1. α-cristobalite SiO2(101) with 4.9 single silanols per nm², band of the wag of OH2 bonded to Mg (mixed with the rock of OH2 bonded to Mg; skeletal bend at Si bonded to four O; one mode per cell) at the reacting site before the step Mg-O-H* + Hf(NMe2)4 → Mg-O-Hf(NMe2)3* + HNMe2 (earlier: MgCp2 binds at O-H and loses Cp as CpH, then H2O replaces the grafted group's Cp with OH, releasing CpH), 1.6 nm² cell: rev-vdW-DF2 (remark: such values missed their lab check in r2SCAN+rVV10; other bonds also changed, which the equation doesn't show) harmonic normal-mode frequency 843 cm⁻¹
2. NH2/NH-terminated β-Si3N4(0001) (6.0 NH2 nm⁻², 6.0 NH nm⁻²), band of the C-H stretch of CH2 bonded to C and N (the higher in wavenumber of 2 such; one mode per cell) at the reacting site before the step N-Hf(NH2)(NEtMe)2* + NH3 → N-Hf(NH2)2(NEtMe)* + HNEtMe (earlier: Hf(NEtMe)4 binds at N-H and loses NEtMe as HNEtMe, then NH3 replaces the grafted group's NEtMe with NH2, releasing HNEtMe), lateral cell size 1.5 nm²: GGA-PBEsol (remark: such values missed their lab check in r2SCAN+rVV10) harmonic normal-mode frequency 2958 cm⁻¹
3. hydroxylated monoclinic HfO2(-111), with 2.3 terminal OH and 2.3 bridging OH per nm², band of the bend of NH bonded to C and Hf (mixed with the symmetric Hf-O stretch of OH bonded to two Hf; skeletal bend at OH bonded to two Hf; the lower in wavenumber of 2 such; one mode per cell) at the reacting site after the step OH* + aniline → NHPh* + H2O, 1.3 nm² cell: rev-vdW-DF2 (remark: such values missed their lab check in r2SCAN+rVV10; the product may have lower forms; less sure, as it couples to atoms that were held) harmonic normal-mode frequency 446 cm⁻¹